Formula  Space group  Case  Functional  Calculated band gap [eV]
W$_{4}$VGe$_{3}$  I4/mcm  -0.75% (001) biaxial strain  r2SCAN meta-GGA  0.00
LaMgGa  P63/mmc  -  HSE06 hybrid DFT  0.00
Pt2Mo-type VNi2  Immm  +2.4% biaxial strain in the (001) plane  HSE06 hybrid DFT  0.00
Ba4Si2N4Br2ICl  P1  -  B3LYP  4.12
SrMgSn2O6  R3  -  GGA-PBEsol  2.35
GaCuSi$_{2}$O$_{6}$  R3  -2% (0001) biaxial strain  DFT-LDA  0.74
C$_{3}$H$_{12}$GaN  R3m  at a pressure of 8 GPa  BEEF-vdW  5.54
Ge$_{7}$C  P$\bar{4}$3m  +1.6% (111) biaxial strain, out-of-plane dimension fixed  GFN1-xTB (tight binding)  0.00
CoNiPtSi6  #156  -  HSE12s  0.00
Na2I3Br  C2/m  -  HSE06 hybrid DFT  2.50
FeRh2Te4  P-1  -  HSE06 hybrid DFT  0.00
AuNb  Pnma  -  HSE06 hybrid DFT  0.00